{"compound": "an extra F atom in amorphous Ir45Ta55", "system": "in one cell, at the most stable site, with nearby atoms Ta 2.13, Ta 2.22, Ta 2.22 Å away, without zero-point energy", "method": "RPBE on rescaled r2SCAN geometries", "remark": "not checked against measurements; a site's energy may be too low, if the glass itself settled; a most stable site has a host atom moved to another place, and a lower one may have been missed; a learned potential made the glass", "solution energy at the most stable site (per atom, from F2 gas) [eV]": -2.08}